Formula	Symmetry	System	Theory	Remark	Result
monoclinic Nb6Cr	C2/m	-	DFT-r2SCAN	-	shortest Nb nearest-neighbour distance 2.687 Å; largest Nb–ligand distance in the first coordination shell 3.383 Å
TiNb11	Cmmm	-2% uniaxial strain along [100]	DFT-r2SCAN	doubtful: the k-mesh, or the interpolation on it, may be too coarse	shortest Nb nearest-neighbour distance 2.809 Å
monoclinic NbMoW5	Cm	-	DFT-r2SCAN	-	shortest Nb nearest-neighbour distance 2.763 Å; largest Nb–ligand distance in the first coordination shell 2.781 Å
cubic Nb6InGa	Pm-3	[111] axis strained uniaxially by -1.2%	DFT-r2SCAN	doubtful: the cells may differ in a second way, such as a distortion that only some of them made, so their differences needn't come from the stated change	shortest Nb nearest-neighbour distance 2.547 Å; largest Nb–ligand distance in the first coordination shell 3.267 Å
monoclinic TaNbO5	Pm	-	DFT-r2SCAN	-	shortest Nb nearest-neighbour distance 1.871 Å; largest Nb–ligand distance in the first coordination shell 2.257 Å
monoclinic Ta2NbSbO10	Pm	-	DFT-PBEsol	-	shortest Nb nearest-neighbour distance 1.806 Å; largest Nb–ligand distance in the first coordination shell 2.050 Å